Simulation summary

At the ωB97M-V/SMD//B3LYP-D4 with 12 explicit outer waters level, the aqueous [Sn(C$_{2}$H$_{4}$NO$_{2}$)(OH)$_{4}$]⁻ ion (octahedral, singlet, ligand bound by 1 amine N and 1 carboxyl O; ligand, in any protonation state: glycinate) shows a total intrinsic atomic orbital charge on the outer waters of -0.55 e.